According to DFT (r2SCAN), Be migration by the vacancy mechanism in Ti5Si3 (P63/mcm) (on Ti's site, paired with a vacancy of Ti) (remark: not checked against measurements) has a solute-vacancy binding energy (positive if they attract) of 0.08 eV. According to ωB97M-V/C-PCM//B3LYP-D4, the aqueous cleavage of the Si-N bond of SiF2-NH in the ring SiF2NH(SiH2NH)2 (a cluster model of silicon nitride) by HF with H3O⁺ (3 further explicit waters, etchant at 1 mol/L, its parts already together, associative path) (remark: this method missed its lab check; the change with temperature is unreliable; ωB97M-V's Si-N barriers are far below those from measured etch rates) has a log10 of the Eyring rate per bond in s⁻¹ (80 °C, 1 mol/L of preassociated etchant) of 8.0. According to DFT (r2SCAN), diffusion of the interstitial C along the Σ5 (310)[001] symmetric tilt grain boundary in θ-CuAl2 (remark: not checked against measurements; some host atoms leave their sites in the lowest form) has a segregation energy from the same defect in bulk CuAl2 (negative if bound) of -0.29 eV. At the ωB97M-V/C-PCM//B3LYP-D4 level, the aqueous cleavage of the Ge-O bond of Ge(GeH3)3-OGeH3 (a cluster model of germanium's native oxide) by HF with H3O⁺ (3 further explicit waters, etchant at 1 mol/L, its parts already together, associative path) (remark: this method missed its lab check) shows a Gibbs energy of the first transition state relative to the separated reactants (Ge-F forms and H transfer, 25 °C) of 17.6 kJ/mol, a Gibbs energy of the intermediate relative to the separated reactants (adduct, 25 °C) of 14.0 kJ/mol and a Gibbs energy of the product complex relative to the separated reactants (25 °C) of 12.9 kJ/mol. According to r²SCAN ΔSCF on r²SCAN+rVV10 geometries, a surface O atom (bonded to 3 Zn, and to In of the adsorbate; level with the adsorbate-free surface's top heavy atom) beside the adsorbed product of the step O-H* + InMe2(dmp) → O-InMe(dmp)* + CH4 (dmp = 3-dimethylaminopropyl) on (0001)-oriented wurtzite-phase ZnO, surface-hydroxylated to 5.6 bridging OH groups/nm² (coverage 0.92 per nm²) (remark: its lab check passed, but had no case like this; the slab has an unscreened polarization field; the product may have lower forms) has a final-state (screening) part of the O 1s shift (relative to the substrate's own line) of -0.18 eV. At the PBEsol on rescaled r²SCAN geometries level, an interstitial chlorine atom in Ti₂N (dititanium nitride) (P4₂/mnm, #136) (most stable site, Cl taken from Cl2 gas) (remark: not checked against measurements; the lowest interstitial has a host atom off its site, which may take a high barrier to reach; in the undisturbed crystal it would dissolve less, bind to vacancies more strongly and perhaps move faster) shows a solution energy (without zero-point energy) of 1.30 eV and a solution energy (with zero-point energy from r2SCAN) of 1.35 eV. According to PBEsol on r²SCAN geometries, dissolved Mg in NbSi2 (P6222) (rich limits set by the pure elements or spontaneous vacancies, ignoring other compounds) (remark: not checked against measurements) has an equilibrium activation energy of diffusion as an interstitial, from its most stable site (Nb-rich) of 4.92 eV and an equilibrium activation energy of diffusion as an interstitial, from its most stable site (Si-rich) of 4.69 eV. According to rev-vdW-DF2, the reaction SiH₄* + F* → SiH₃* + HF* on Ru(0001) precovered with 11.8 F per nm² (1.02 nm² cell) (remark: this method missed its lab check on clean surfaces' barriers; the barrier may be too high, as the path starts above the reactants' lowest state; only an estimate, as no saddle converged) has an activation barrier from the separately adsorbed reactants of 1.59 eV. According to rev-vdW-DF2//r²SCAN+rVV10, the ligand transfer F* + SiI(CH3)3 → I* + SiF(CH3)3, which hands I to a top Li atom (originally bonded to 5 F) on (100) surface of LiF (1.18 nm² cell) (remark: r2SCAN+rVV10 missed its lab check on barriers) has an activation barrier (from the adsorbed state) of 1.33 eV, a transition-state energy (relative to the separated reactants) of 1.06 eV and a reverse barrier (from the adsorbed products) of 0.83 eV. According to hybrid DFT (HSE06), a vacant N site near the interface of SiO₂ on both polar faces of Al₀.₂₅Ga₀.₇₅N (5.9 Å into the Al0.25Ga0.75N from interface 2, the N face, (000-1), of Al0.25Ga0.75N against SiO2, at a site bonded to 2 Al + 2 Ga) (remark: one site in one model) has a net spin moment (charge state -1) of 0.00 μB and a shortest distance across the vacancy, Al-Ga (charge state -1) of 2.68 Å. At the r²SCAN molecular dynamics level, the recoil ejection of O from the surface of bare bixbyite Y2O3(111) (kick along the outward normal to the O atom, which has 4 O-Y bonds to the surface and lies 1.36 Å below the highest atom, 1.94 nm² cell at 0 K, one trajectory after a recoil of 11.09 eV) shows a force pulling the O back (at 42.55 fs) of 1.12 eV/Å, a force pulling the O back (at 52.71 fs) of 0.86 eV/Å, a force pulling the O back (at 63.98 fs) of 0.61 eV/Å and a force pulling the O back (at 74.17 fs) of 0.39 eV/Å. According to B3LYP-D4/C-PCM, the aqueous cleavage of the Ti-N bond of TiF3-NH2 (a cluster model of the oxidised surface of a nitride of Ti) by HF2⁻ (3 further explicit waters, etchant at 1 mol/L, a path on which the metal first binds the new group) (remark: this method missed its lab check; another path, with a much lower barrier, may be taken instead; the metal has fewer neighbors than in many solids, so may react far more easily than its film; the metal may hold too few waters; ωB97M-V's barriers on metals are below measured ones) has a Gibbs energy rise at 25 °C (between the two points that set ωB97M-V's barrier) of 44.8 kJ/mol. According to DD-r²SCAN, Ca on La's site next to a vacancy of O in rhombohedral LaAlO3 (R-3c) (in its lowest form at each charge) (remark: rough, as the host's stress is far from linear; the pair may not be bound; not checked against measurements) has a relaxation volume (charge -1, Fermi level at the valence band top) of -3.2 Å³, a relaxation volume (charge -1, Fermi level at the conduction band bottom) of -1.8 Å³, a slope of the formation energy with tensile biaxial strain in the (001) plane (charge -1, Fermi level at the valence band top) of 81 meV/%, a slope of the formation energy with tensile strain under uniaxial stress along [100] (charge -1, Fermi level at the valence band top, minimum over orientations) of -30 meV/% and a slope of the formation energy with tensile strain under uniaxial stress along [100] (charge -1, Fermi level at the valence band top, maximum over orientations) of 44 meV/%. According to ωB97M-V/SMD//B3LYP-D4, the reaction SiH(SiH₃)F-SiH₃ + NH₂O⁻ (Si-Si cleavage, aqueous, Si cluster model) (3 further explicit waters, etchant at 1 mol/L, associative path) (remark: this method missed its lab check; in ωB97M-V/SMD it lies below a neighboring minimum, so is no barrier from that side) has a Gibbs energy of the fourth transition state relative to the separated reactants (H transfer, 25 °C) of 8.7 kJ/mol. At the DFT (r2SCAN) level, a Zn atom (neighbours O at 1.99, 2.07, 2.11 and 2.49 Å; H at 1.72 Å; nearest metal Ga at 2.93 Å; 1.72 Å from the defect) at an O vacancy holding two H (charge +2; as one H on metal and a hydroxyl; the missing O was bonded to 1 In, 1 Ga and 1 Zn; nearest metals Ga at 2.1 Å, Zn at 2.2 Å, In at 2.7 Å, Ga at 2.8 Å and Zn at 3.1 Å) in amorphous In-Ga-Zn oxide (In:Ga:Zn = 1:4:1) (remark: not checked against measurements; a learned potential made the glass; without the cell's charged background, about 0.2 eV higher per unit of positive charge; with the core hole its sign may differ) shows an initial-state Zn 1s binding-energy shift (relative to its element's mean in the defect-free film) of 1.30 eV and an initial-state Zn 1s binding-energy shift (relative to the same atom without the defect) of 0.80 eV. According to PBE0-D3(BJ)/SMD//B3LYP-D4, the reaction of the silicon oxynitride model cluster Si(NH₂)(OH)₂-OSiH₃ with aqueous H₂PO₄⁻ to break the Si–O bond (3 further explicit waters, etchant at 1 mol/L, an alternative to the lowest path found, associative path) (remark: this method missed its lab check) has a Gibbs energy barrier at 25 °C (largest rise from the reactants or any minimum reached first) of 78.5 kJ/mol. At the r²SCAN on HSE06 geometries level, Au on Si's site next to Se on Si's site in diamond cubic Si (Fd-3m) (charge +2, spin 1/2, about Cs symmetry, nucleus: Si with 3 Si at 2.32 to 2.38 Å and 1 Au at 2.43 Å, 4.04 Å from the atom with the most spin, mean of 2 alike) (remark: the isotropic part lacks core polarization) shows an isotropic ²⁹Si hyperfine coupling a of -21.8 MHz and an axial ²⁹Si hyperfine coupling b (A∥ = a + 2b) of -8.97 MHz. According to r²SCAN-D4/SMD//B3LYP-D4, the oxidation of the Ge-Ge bond in the GeH(GeH₃)(OH)-GeH₃ cluster (a model for germanium) by H₂O₂ in the presence of NH₃ in aqueous medium (3 further explicit waters, etchant at 1 mol/L, its parts already together, one-step oxidation) (remark: this method missed its lab check; ωB97M-V's barriers for Ge and SiGe are far above those from measured etch rates) has a Gibbs energy barrier at 25 °C (largest rise from the reactants or any minimum reached first) of 68.7 kJ/mol and a log10 of the Eyring rate per bond in s⁻¹ (25 °C, 1 mol/L of preassociated etchant) of 0.8. At the rev-vdW-DF2 on r²SCAN+rVV10 geometries level, the reaction Si-C + H2 → Si-H + H-C of one molecule with one Si-C bond in hydrogenated a-SiCN containing 21 atom % H (Si₄₆N₃₂C₂₆H₂₈ supercell) (lowest found in a search over such bonds) (remark: the same calculation in r2SCAN+rVV10 missed its lab check on reaction energies; the glass is a bond-switching model; this glass's gap and easiest reactions may be those of defects) shows a reaction energy (from the free gas and the empty glass, negative if favourable) of -1.28 eV. At the DFT (r2SCAN) level, the Mn_Cu–Si_Cu defect pair in Cu (copper) (Fm3̄m, #225) (108-site supercell, 2.60 Å apart, on lattice sites 2.53 Å apart, sharing 4 host neighbours) shows a shortest Si-Cu distance of 2.46 Å and a displacement of Si off the lattice site of 0.06 Å. According to HSE06-D3(BJ)//r²SCAN+rVV10, the ligand transfer F* + SiHCl(CH3)2 → H* + SiFCl(CH3)2, which hands H to a top In atom (originally bonded to 3 O and 3 F) on F-covered bixbyite In₂O₃(111) with 3.4 F atoms per nm² (1.78 nm² cell) (remark: not checked against measurements; the reagent may bind far more strongly at the surface's O) has an adsorption energy before reaction (negative if bound) of -0.58 eV. According to a mean-field microkinetic model on RPBE//rev-vdW-DF2 (worse than guessing on published processes), the CpRh(COD)/O₂/H₂ thermal ALD process for Rh on Rh(100) (doses: 10 Pa for 2 s then 100 Pa for 10 s then 100 Pa for 10 s, with 5 s purges, cod: 1,5-cyclooctadiene) (remark: this model missed its lab check; the model has no sink for the precursor's carbon, so any that stays limits growth; saturation is unsure, as dense layers rebuild the surface; etching; that may be false, as this functional puts deposition too far uphill; the outcome rests on a by-product's vapour pressure, which is very unsure; etching may be this functional's error) has a net Rh growth per cycle (400 °C) of -2.2 atoms/nm². According to DFT (r2SCAN), interstitial iodine (Iᵢ) diffusion in Ni₂Al₃ (P3̄m1, #164) (at rest I takes a site of Al and pushes that atom out, at the highest saddle for diffusion in three dimensions, I next to 6 Ni and 8 Al) has a shortest I-Ni distance of 2.57 Å, a shortest I-Al distance of 2.58 Å and a distance of I from the nearest ideal Al site of 2.09 Å. According to hybrid DFT (HSE06), a nitrogen dangling bond with three Ga neighbours plus an added F atom, near the interface of a HfO₂ on GaN(0001) stack (1.2 Å into the GaN from interface 2, the N face, (000-1), of GaN against HfO2) (remark: one site in one model; the site was built around H, so may be tight; a lower structure may be missing; the passivant also bonds to other atoms; not checked against measurements) has a binding energy (positive if bound) relative to a free F atom (charge 0 before and after) of 2.24 eV and a binding energy (positive if bound) relative to a free F atom (Fermi level at the VBM of GaN) of 2.24 eV. At the optB88-vdW//rev-vdW-DF2 level, the reaction WOCl4(g) + 1/2 (CH3)2NNH2(g) → W(s) + CO(g) + 1/2 N2(g) + 4 HCl(g) (remark: this method missed its lab check, putting depositions too far uphill) shows an electronic reaction energy of 3.43 eV, a reaction free energy with each gas at 1 bar (200 °C) of 0.28 eV, a reaction free energy with each gas at 1 bar (300 °C) of -0.28 eV and a reaction free energy with each gas at 1 bar (400 °C) of -0.83 eV. At the PBEsol ΔSCF on HSE06 geometries level, an O atom (bonded to 2 Si at 1.58 to 1.70 Å with an angle of 133°; 3.1 Å from the defect's centre; 2.8 Å into the amorphous SiO2 from the interface) at an O vacancy with added 2 F (charge -2; 0.2 Å into the amorphous SiO2 from the interface) in a stack of monoclinic HfO2(001) on amorphous SiO2 (remark: atoms' shifts narrowly missed their lab check; one small model of the interface; atoms move off their sites) shows a core-level O 1s binding-energy shift (relative to the same atom without the defect) of -2.57 eV, an initial-state part of the O 1s shift (relative to the same atom without the defect) of -2.36 eV and a final-state (screening) part of the O 1s shift (relative to the same atom without the defect) of -0.21 eV. At the r²SCAN+rVV10 level, antipolar o-ZrO₂ (Pbca) with 6.25% Ca cation substitution compensated by 3.12% vacancies on the O sublattice (clamped to the polar phase's (111) plane at -2% biaxial strain, in its own lowest orientation, one quasi-random Zr30Ca2O62 cell) (remark: not checked against measurements) shows a shortest edge of the pseudocubic cell of 5.027 Å, a middle edge of the pseudocubic cell of 5.106 Å and a longest edge of the pseudocubic cell of 5.223 Å. At the HSE06 ΔSCF on r²SCAN+rVV10 geometries level, an O atom (bonded to C, and to Hf of the surface; accepting an H bond from O) of intact adsorbed hexafluoroacetylacetone (enol) on F-terminated amorphous HfO₂ (6.7 F nm⁻²) (coverage 0.84 per nm²) (remark: not checked against measurements; one small patch, and a learned potential made the glass; the surface is metastable, as it has a lower form; a bond of the surface opens) shows a core-level O 1s binding-energy shift (relative to O bonded to C in gaseous Hhfac) of -1.70 eV. At the harmonic transition-state theory on rev-vdW-DF2 level, the reaction Al(CH3)ClI* → Al(CH3)Cl* + I* on Al/Cu-terminated η2-CuAl(001) (axes b < c < a) (remark: this method missed its lab check on barriers) shows a log10 of the forward rate constant in s⁻¹ (200 °C) of 8.4, a log10 of the forward rate constant in s⁻¹ (300 °C) of 9.2, a log10 of the forward rate constant in s⁻¹ (400 °C) of 9.7, a log10 of the backward rate constant in s⁻¹ (300 °C, per site at unit coverages) of 9.1 and a log10 of the reaction probability per collision from the gas (300 °C) of 0.0. According to harmonic transition-state theory on r²SCAN+rVV10//rev-vdW-DF2, the reaction Ti(N(CH3)2)2Cl2* → Ti(CH3NCH2)(N(CH3)2)Cl2* + H* on Al-terminated Al3Ti(110) precovered with 2.9 CH3CH(CH2)CH3 per nm² (1.4 nm² cell) (remark: the same calculation in rev-vdW-DF2 missed its lab check on clean surfaces' barriers; the layer rearranges into a higher form than its reference, and a lower one may exist; the search may have missed a lower arrangement of the layer; may be too fast, as any rise to the separated fragments isn't counted) has a log10 of the forward rate constant in s⁻¹ (200 °C) of -2.2, a log10 of the forward rate constant in s⁻¹ (300 °C) of 0.5, a log10 of the forward rate constant in s⁻¹ (400 °C) of 2.4 and a log10 of the reaction probability per collision from the gas (300 °C, if the layer doesn't block it) of -11.5. At the DFT (r2SCAN) level, a Ga atom (bonded to 4 O; 3.54 Å from the defect) at an O vacancy with one H 2.5 Å away (charge -1; as H on metal; the missing O was bonded to 2 In, 1 Ga and 1 Zn; the metals nearest to the vacant site are In at 1.8 Å, In at 1.9 Å, Ga at 2.3 Å, Zn at 2.5 Å and Zn at 3.7 Å) in amorphous 1:3:2 indium-gallium-zinc oxide (remark: such values missed their lab check; a learned potential made the glass; metals trap two of the electrons, and in HSE06 such forms are almost never as stable as charge +1) shows a quadrupole coupling C_Q of ⁷¹Ga of -8.8 MHz and a field-gradient asymmetry η of 0.80. According to r²SCAN ΔSCF on r²SCAN+rVV10 geometries, a Br atom (no bond to the surface; accepting 3 H bonds from O) of reacted HBr (split into Br (with no bond to the surface) and H (on O)) on AlN(0001) with OH (θ = 3/4) and H₂O (θ = 1/4) coadsorbed on separate top-layer Al atoms (coverage 1.00 per nm²) (remark: not checked against measurements; the slab has an unscreened polarization field; the surface is metastable, as it has a lower form; other products may be lower) has a core-level Br 3d5/2 binding-energy shift (relative to Br bonded to H in gaseous HBr) of -4.63 eV, an initial-state part of the Br 3d5/2 shift (relative to Br bonded to H in gaseous HBr) of -2.61 eV and a final-state (screening) part of the Br 3d5/2 shift (relative to Br bonded to H in gaseous HBr) of -2.02 eV.